Q: What does DFT (r2SCAN) give for a neutral Fe vacancy in FeRh3Al4 [P4/mmm]?
A: The change of the net moment by a vacancy is -3.03 μB.

Q: What does DFT (r2SCAN) give for a neutral vacancy on the aluminum sublattice in Zr₂Ag₂Al [I4/mmm, no. 139]?
A: The change of the net moment by a vacancy is 0.00 μB.

Task: estimate the DFT (r2SCAN) result for a neutral vacancy on the copper sublattice in CuAu₃Be₄ [R3, no. 146].
Answer: change of the net moment by a vacancy 0.00 μB

Task: estimate the DFT (PBEsol) result for a neutral vacancy on the nitrogen sublattice in Zr₅Nb₃N₈ [Im3̄m, no. 229].
Answer: change of the net moment by a vacancy 0.00 μB

Task: estimate the DFT (r2SCAN) result for a neutral vacancy on the nitrogen sublattice in manganese silicon nitride (MnSiN₂) [Pna2₁, no. 33].
Answer: change of the net moment by a vacancy 1 μB

Task: estimate the r²SCAN+rVV10 result for a neutral vacancy on the silver sublattice in K₄CuAgBi₂ [C2/m, no. 12].
Answer: change of the net moment by a vacancy 1 μB

Task: estimate the DFT (PBEsol) result for a neutral vacancy on the niobium sublattice in Na₃Mg₂NbO₆ [C2/m, no. 12].
Answer: change of the net moment by a vacancy 1 μB

Task: estimate the r²SCAN+rVV10 result for a neutral vacancy on the silver sublattice in Cs₆Ag₃Ta₂SbTe₁₂ [Fddd, no. 70].
Answer: change of the net moment by a vacancy 0.73 μB

Task: estimate the DFT (r2SCAN) result for a neutral O vacancy in Ag5Nb4O12 [C2/m].
Answer: change of the net moment by a vacancy -1.88 μB

Q: What does DFT (r2SCAN) give for a neutral vacancy on the manganese sublattice in Mn₂NiPd₅ [Cmmm, no. 65]?
A: The change of the net moment by a vacancy is -3.51 μB.

Task: estimate the DFT (r2SCAN) result for a neutral vacancy on the magnesium sublattice in Mg₂NiRhAs₂ [Pmn2₁, no. 31].
Answer: change of the net moment by a vacancy 0.00 μB

Task: estimate the hybrid DFT (HSE06) result for a neutral vacancy on the oxygen sublattice in MgZn₇O₈ [P3m1, no. 156].
Answer: change of the net moment by a vacancy 0.00 μB

Task: estimate the DFT (r2SCAN) result for a neutral S vacancy in Na2Ba7Si2S7 [P31m].
Answer: change of the net moment by a vacancy 0.02 μB

Q: What does r²SCAN+rVV10 give for a neutral vacancy on the silver sublattice in BaAgP [P6₃/mmc, no. 194]?
A: The change of the net moment by a vacancy is 0.00 μB.

Task: estimate the DFT (r2SCAN) result for a neutral Ni vacancy in Sc7Co12Ni5 [P-43m].
Answer: change of the net moment by a vacancy -1.5 μB

Q: What does DFT (r2SCAN) give for a neutral vacancy on the oxygen sublattice in hafnium zirconate (HfZrO₄) [P2₁, no. 4]?
A: The change of the net moment by a vacancy is 0.00 μB.

Task: estimate the r²SCAN+U result for a neutral O vacancy in Li2CoSiO4 [Pmn21].
Answer: change of the net moment by a vacancy 0.00 μB

Q: What does r²SCAN+rVV10 give for a neutral vacancy on the selenium sublattice in Y₃InSe₅ [P2/m, no. 10]?
A: The change of the net moment by a vacancy is 0.00 μB.

Task: estimate the DFT (r2SCAN) result for a neutral Mg vacancy in Mg2Ni3Pt [P63/mmc].
Answer: change of the net moment by a vacancy 0.10 μB

Q: What does r²SCAN+rVV10 give for a neutral vacancy on the oxygen sublattice in BaY₂O₂ [I4/mmm, no. 139]?
A: The change of the net moment by a vacancy is 0.00 μB.

Task: estimate the r²SCAN+rVV10 result for a neutral vacancy on the tellurium sublattice in Ba₂HgTe₂ [P4/nmm, no. 129].
Answer: change of the net moment by a vacancy 0.00 μB

Task: estimate the DFT (r2SCAN) result for a neutral vacancy on the gallium sublattice in defect chalcopyrite cobalt thiogallate.
Answer: change of the net moment by a vacancy 1 μB

Q: What does DFT (r2SCAN) give for a neutral vacancy on the nitrogen sublattice in Hf₂Zr₃Nb₃N₈ [Im3̄m, no. 229]?
A: The change of the net moment by a vacancy is 0.00 μB.

Task: estimate the DFT (r2SCAN) result for a neutral C vacancy in ZrNb2C2 [R-3m].
Answer: change of the net moment by a vacancy 0.00 μB